[HSE06 ΔSCF on r2SCAN+rVV10 geometries] Ge(100)-(2×1), with one OH and one H on each dimer, and every OH on the same side of the row, Si atom (in Cl3Si; bonded to 3 Cl, and to O of the surface) of the adsorbed product of the step O-H* + SiCl4 → O-SiCl3* + HCl, coverage 0.78 per nm² (remark: its lab check passed, but had no case like this; the product may have lower forms): Si 2p3/2 core ionization energy (relative to the vacuum level of the surface with no adsorbate, calibrated using one experimental peak) = 108.23 eV
[DD-r2SCAN] diamond cubic Si (space group Fd-3m, no. 227), substitutional C dopant next to a substitutional S dopant (C_Si–S_Si), lowest-energy structure taken separately for each charge: relaxation volume in charge state +1 with the Fermi level at the valence band maximum = -16.5 Å^3, relaxation volume of the defect with charge +1, electron chemical potential at the CBM = -19.2 Å^3, change in formation energy per unit tensile biaxial strain in the (001) plane for charge state +1 with the Fermi level at the valence band maximum = 129 meV/%, minimum ∂E_form/∂ε over orientations, uniaxial tension along [110] with lateral relaxation, charge state +1, Fermi level at Ev = -11 meV/%, formation energy change per unit tensile strain under [110] uniaxial stress, highest value over orientations, q = +1, EF at the valence band maximum = 131 meV/%
[HSE06 on r2SCAN+rVV10 geometries] a parallel bilayer of CdI2-type ZnBr2 on GaSe in AbbA BcA stacking, sites lettered from the bottom, anions in capitals, strained to a common lattice (remark: not checked against measurements): theoretical electronic band gap = 2.92 eV
[harmonic transition-state theory on rev-vdW-DF2] elementary step SiH4* → SiH3* + H* on the Ni/Si-terminated NiSi(111) surface precovered by 1.9 Me-amd nm⁻², 1.54 nm² cell, Me-amd: N,N'-dimethylacetamidinate (remark: this method missed its lab check on clean surfaces' barriers; an adsorbed state may be short-lived; the search may have missed a lower arrangement of the layer): log10(kf/s⁻¹) at 200 °C = 7.8, log10(kf/s⁻¹) at 300 °C = 8.3, log10(kf/s⁻¹) at 400 °C = 8.6
[HSE06] Ga-vacancy defect near the interface of a pseudomorphically strained Al0.25Ga0.75N epilayer on GaN(0001), d = 4.2 Å from interface 2 into GaN, (000-1) N-face of GaN abutting Al0.25Ga0.75N, NN: 4 N (remark: one site in one model; a metastable level; the defect moves or rebonds away from this site; a broken-symmetry spin state; this method missed its lab check): +2/+1 CTL relative to the GaN VBM = 0.94 eV, distance below the GaN CBM of the Fermi level at which charge states +2 and +1 have equal formation energy = 2.27 eV, +2/+1 CTL relative to the Al0.25Ga0.75N VBM = 1.12 eV, distance below the Al0.25Ga0.75N CBM of the Fermi level at which charge states +2 and +1 have equal formation energy = 2.60 eV
[PBEsol (partly with r2SCAN force constants) + T-matrix and Boltzmann transport] ZnInGaO4 (space group R3m, no. 160), substitutional vanadium on the Ga site, ordered host, 1×10²⁰ defects per cm³ in charge state +2, excluding free-carrier scattering (remark: the same calculation in r2SCAN missed its lab check on dopants that give free carriers; the defect's scattering is probably a little low; the real, disordered material conducts heat much less well): average phonon-defect scattering rate at 0.5 THz = 0.011 ns⁻¹
[r2SCAN+rVV10 on r2SCAN geometries] Ir (space group Fm-3m, no. 225), (111) cleavage through a layer of substitutional Ca on Ir sites, calcium sheet concentration 3.91/nm², equivalent to 1 in every 4 primitive planar cells, neutral supercell, split at an interlayer distance of 2.22 Å (remark: not checked against measurements): change in work of separation per Ca solute atom vs. the undoped crystal, without surface relaxation = -0.67 eV, critical stress σc for rigid cleavage, estimated at the r²SCAN peak-stress opening = 39.4 GPa, relative change in cohesive strength vs. the pure crystal (estimated at the r2SCAN peak-stress separation) = -12.6 %
[harmonic transition-state theory on r2SCAN+rVV10//rev-vdW-DF2] formation of SiH2* and Br* from adsorbed SiH2Br on (010)-oriented ScSi with Sc/Si surface termination (Miller indices for c < a < b) (remark: the same calculation in rev-vdW-DF2 missed its lab check on barriers; no saddle was found on the path): log10 of the backward rate constant in site⁻¹ s⁻¹ at 300 °C and unit coverages = 5.6
[HSE06 on r2SCAN+rVV10 geometries] polar orthorhombic (Pca21) Hf0.5Zr0.5O2 with Sc on 12.5% of the cation sites and compensating vacancies on 3.12% of the O sites, (111) film at +2% biaxial strain, one quasi-random Hf14Zr14Sc4O62 cell, lowest unconstrained path found for polarization reversal in 32 formula units (remark: not checked against measurements; the polar phase is strongly distorted): ferroelectric switching energy barrier = 10.6 meV per formula unit
[r2SCAN+rVV10] a 6-atom Pd cluster on monolayer MoTe2, lowest flat-lying form: minimum Pd–Pd distance within the cluster = 2.67 angstrom, distance to the nearest surface Te atom = 2.53 angstrom, net Bader charge of the cluster = -0.84 e, net Hirshfeld spin moment of the cluster = 0.0 μ_B, cluster/support interaction energy with the isolated cluster kept at its adsorbed geometry (positive for attraction) = 9.05 eV
[CCSD(T)//ωB97X-D3(BJ)] reaction ReO2Cl3(g) + e⁻ → ReOCl3(g) + O⁻(g) (remark: not checked against measurements; some of this molecule's thresholds have a large triples correction): 0 K thermochemical threshold energy = 3.27 eV
[r2SCAN+rVV10 on r2SCAN geometries] single interstitial Co atom in a-ZrO2, averaged over the lowest-energy site in each cell (remark: not checked against measurements; a learned potential made the glass): transition level ε(+3/+2) measured from the VBM = 1.03 eV, transition level ε(+2/+1) measured from the VBM = 2.79 eV
[HSE06] interstitial B near the interface of amorphous Al2O3 on amorphous InGa3Zn2O8, 1.4 Å into the amorphous InGa3Zn2O8 from interface 2, bonded to 4 O at charge +3, bonded to 1 Ga + 2 O at charge +1 (remark: one site in one model; one charge is only metastable; includes a wider rearrangement of the stack; not converged with the cell's size; an unsure charge correction; its depth differs with its charge; this method missed its lab check; includes rebonding): vertical charge transition level above the VBM of amorphous InGa3Zn2O8 (charge +2 → +3) = 0.18 eV, lattice relaxation energy following the vertical +2 → +3 transition = 5.37 eV, ΔQ = (Σ mi ΔR_i²)^½ between charge states +3 and +2 = 27.3 amu^½ Å
[transition-state theory with Eckart tunneling on PW6B95-D3(BJ)//ωB97X-D3(BJ)] the gas-phase protolysis Al(C2H5)2(NH2) + NH3 → Al(C2H5)(NH2)2 + C2H6 (remark: the same calculation in ωB97M-V missed its lab check on rates): log₁₀ of the rate coefficient in cm³ molecule⁻¹ s⁻¹ at 100 °C in the high-pressure limit = -17.4, log₁₀ of the rate coefficient in cm³ molecule⁻¹ s⁻¹ at 200 °C in the high-pressure limit = -16.5, log₁₀ of the rate coefficient in cm³ molecule⁻¹ s⁻¹ at 300 °C in the high-pressure limit = -15.8, log₁₀ of the rate coefficient in cm³ molecule⁻¹ s⁻¹ at 400 °C in the high-pressure limit = -15.3
[ωB97M-V//ωB97X-D3(BJ)] gaseous VCl3(NEt2)⁻, anion of: trichloro(diethylamido)vanadium: multiplicity of the most stable spin state = 3
[BEEF-vdW on rescaled rev-vdW-DF2 geometries] H substituted for one N atom in the top plane of the N-terminated ε-TaN(10-11) surface, including vacancy formation, with H sitting at the side of the vacancy (remark: the same calculation in rev-vdW-DF2 missed its lab check on pure metals): substitution energy (H taken from gaseous ½ H2, N returned to gaseous NH3 minus 3/2 H2) = 1.47 eV, impurity segregation energy, E(this site) − E(same site type 4.8 Å deep) = -1.38 eV
[harmonic transition-state theory on rev-vdW-DF2] dissociation of adsorbed Al(C2H5)2I into adsorbed Al(C2H5)I and C2H5 on the Al-terminated (110) surface of D0₂₃ ZrAl3 (remark: this method missed its lab check on barriers; no saddle, as the path falls straight to the products; a reactant or product has no intact minimum; further bonds break past the saddle): log10 of the backward rate constant in site⁻¹ s⁻¹ at 300 °C and unit coverages = 10.6
[HISS] interstitially incorporated O close to where the SiO2 film meets the 4H-SiC(1-100) substrate, interface 2, site 0.0 Å inside 4H-SiC, bonding (1C, 1Si) at +1 and 2Si at -2 (remark: one site in one model; the defect moves or rebonds away from this site; the same calculation in HSE06 missed its lab check): E(0/-2) − EV in terms of the 4H-SiC valence band edge = 3.13 eV
[HSE06] monoclinic HfO2, substitutional Ca on the Hf site next to substitutional Nb on the Hf site (Ca_Hf–Nb_Hf), lowest-energy structure taken separately for each charge (remark: the supercell may bias an open shell's anisotropy; not checked against measurements): formation energy relative to the unstrained crystal at -1.5% hydrostatic volume strain, charge -2, Fermi energy at the valence band edge = 144 meV, formation energy relative to the unstrained crystal at +1.5% hydrostatic volume strain, charge -2, Fermi energy at the valence band edge = -122 meV, E_form(ε_biax = -2%) − E_form(ε_biax = 0), (001) plane, q = -2, EF = EV = 418 meV, E_form(ε_biax = +2%) − E_form(ε_biax = 0), (001) plane, q = -2, EF = EV = -365 meV, change in defect formation energy at -1% strain under uniaxial stress along [100], charge state -2, Fermi level at the VBM = 121 meV, change in defect formation energy at +1% strain under uniaxial stress along [100], charge state -2, Fermi level at the VBM = -124 meV
[PBEsol] clean Ru(0001), band of the C-H stretch of CH3 bonded to N (the 2nd highest in wavenumber of 3 such; one mode per cell) at the reacting site after the step SiMe3* → SiMe2* + Me* (earlier: SiMe3(NMe2) dissociates at its bond to NMe2), 1.0 nm² per periodic cell (remark: the product may have lower forms): mean internuclear distance r of the bonds taking part in the stretch = 1.121 angstrom
[r2SCAN+rVV10] Zn_6 adsorbed on the (2×1) O/Mo(110) surface with 0.50 ML O in triply coordinated sites, lowest-energy 3D or upright configuration: minimum Zn–Zn distance within the cluster = 2.39 angstrom, distance to the nearest surface O atom = 2.02 angstrom, net Bader charge of the cluster = 0.99 e, net Hirshfeld spin moment of the cluster = 0.0 μ_B, cluster/support interaction energy with the isolated cluster kept at its adsorbed geometry (positive for attraction) = 7.19 eV
[optB88-vdW//rev-vdW-DF2] adlayer of AlF on the Al-terminated (100) surface of NiAl, slab cell with a surface area of 1.0 nm² (remark: not checked against measurements; lies above a mixture of thinner and denser layers in rev-vdW-DF2): mean adsorption energy (per adsorbate, negative for favorable adsorption) at a surface density of 6.0 nm⁻² = -2.13 eV
[r2SCAN+rVV10] fluorine occupying one sulfur site in a single layer of 2H-MoS2 in vacuum with both in-plane lattice constants expanded by 4% (remark: not checked against measurements): zero-charge formation energy from gaseous F2 and α-S = -0.59 eV
[r2SCAN] amorphous In-Ga-Zn-O (In:Ga:Zn = 2:1:3), Ga atom (bonded to 4 O; 3.03 Å from the defect) at interstitial H (charge +1; as a hydroxyl; nearest metals Ga at 2.4 Å, Zn at 2.6 Å, Zn at 2.7 Å, In at 2.7 Å and Ga at 3.0 Å) (remark: such values missed their lab check; a learned potential made the glass): C_Q(⁷¹Ga) = 17.0 MHz, EFG asymmetry parameter η = 0.69